DFT results

neutral Co atom interacting with a neutral Ni atom in vacuum, head-on approach along the lowest potential curve found, at the stated c.m. energy by scalar-relativistic Hartree-Fock (remark: not checked against measurements) -> distance of closest approach (at 3000 eV) 0.3736 Å